First-principles data

| Crystal | Case | Theory | Normal stress (at 18% strain) [GPa] |
|---|---|---|---|
| Bi substituting for Cu at the Σ9 (221)[1-10] symmetric tilt grain boundary in fcc Cu | one Bi atom per 0.39 nm² of boundary, pulled along its normal at 0 K with the lateral lattice held, 80-site bicrystal 5.1 Å across at its narrowest with boundaries 12 Å apart, strain counted from the clean bicrystal's length, tension positive | DFT-PBEsol | 15.2 |